## ScCm7Mo6O30 (space group R-3)
r2SCAN+U results
maximum atomic magnetic moment μ_max: 6.55 μB
magnetisation μ0M: 0.00 T
lowest energy among non-FM spin configurations, referenced to FM: -4 meV per magnetic atom

## stannite-type Cu2HgSnTe4, temperature: 300, bands: hse06, doping: 20
r2SCAN's bands fitted to HSE06's (with spin-orbit coupling) results
HSE06+SOC band gap of the bands used (negative for band overlap): 0.18 eV

## Ba3NiO4 (space group Pmmm)
r2SCAN+U results
atomic volume: 17.7 A^3/atom

## CuBe18BSe20 (space group P-42m)
HSE06 hybrid DFT results
density: 4.42 g/cm3
formation energy with respect to competing phases: 8 meV/atom

## Ni2VO4F (space group P21/c)
r2SCAN+U results
formation energy with respect to competing phases: 35 meV/atom

## ZnBeSe2 (space group P-4m2)
r2SCAN+rVV10 results
density: 4.91 g/cm3
formation energy with respect to competing phases: 26 meV/atom
energy of cohesion: 3.60 eV per atom

## MnCd2In4Pb2 (space group P-1)
r2SCAN meta-GGA results
atomic volume: 25.1 A^3/atom

## CaZn2OS2 (space group P3m1)
r2SCAN meta-GGA results
net magnetization: 0.00 Bohr magnetons per atom

## Cs4RbTl3Ni8Cr12O48 (space group R3), temperature: 300
Boltzmann equation in r2SCAN+U results
remark: without scattering by spins
average lattice thermal conductivity at 300 K from the Boltzmann transport equation with r2SCAN+U: 0.68 W/mK
r2SCAN+U BTE phonon thermal conductivity κph in the direction of poorest heat conduction at 300 K: 0.65 W/mK
κL,max/κL,min at 300 K from the r²SCAN+U phonon BTE: 1.06

## LaC6 (space group P6/mmm)
r2SCAN meta-GGA results
density: 4.45 g/cm3
energy of cohesion: 7.23 eV per atom
density of states at the Fermi energy: 0.235 per eV per atom

## AgVO3 (space group Fmmm)
r2SCAN meta-GGA results
net magnetization: 0.00 Bohr magnetons per atom

## BiSb (space group Pmma)
r2SCAN+rVV10 results
computed bandgap: 0.00 eV

## (11-20) WO3 surface (space group P6)
r2SCAN+U results
specific surface energy: 0.57 J/m²

## Mg3ZnO4 (space group Pm-3m)
r2SCAN meta-GGA results
computed bandgap: 3.05 eV

## MgP8Te (space group P21/m)
r2SCAN+rVV10 results
atomic volume: 23.2 A^3/atom

## Ni2TiTe2 (space group P-3m1), start: r²SCAN
G0W0@r2SCAN results
G0W0 quasiparticle lifetime of electrons 2 eV above the Fermi level: 2.4 fs
G0W0 electron inelastic mean free path at 2 eV: 0.6 nm
hot-hole lifetime at 2 eV (G0W0): 4.2 fs
inelastic scattering length of holes at 2 eV in the G0W0 approximation: 0.5 nm
G0W0 electron inelastic mean free path at 5 eV: 1.0 nm

## Be2GeO4 (space group P21/c)
r2SCAN meta-GGA results
enthalpy of formation: -2.44 eV per atom

## LaInBiSb (space group C2/m)
r2SCAN+rVV10 results
atomic volume: 30.4 A^3/atom

## GaPO3ClF (space group P3)
HSE06 hybrid DFT results
computed bandgap: 6.45 eV

## (1 0 0) Lu7SbSe7 surface (space group F-43m)
r2SCAN meta-GGA results
specific surface energy: 0.54 J/m²

## Mg2Zn3(Br3)2(OH)8 (space group P-1)
HSE06 hybrid DFT results
computed minimum direct energy gap: 2.39 eV
computed Eg^SOC: 2.33 eV

## Zr3GeN (space group Cmcm)
r2SCAN meta-GGA results
enthalpy of formation: -1.30 eV per atom

## Al2Ti3Si2O13 (space group P31m)
r2SCAN meta-GGA results
shear modulus: 85 GPa
E: 221 GPa

## Ti2VO6 (space group P42/m)
r2SCANh results
computed minimum direct energy gap: 2.23 eV
density: 4.37 g/cm3
formation energy with respect to competing phases: 19 meV/atom